Calculated properties

## alpha-gallium mononitride, V_Ga-F_N associate, charge state 0, C1 symmetry, close to Cs
r2SCAN results
mean F–Ga distance (defect F to 3 Ga neighbours): 2.079 Å
total spin moment m_spin: 1 μB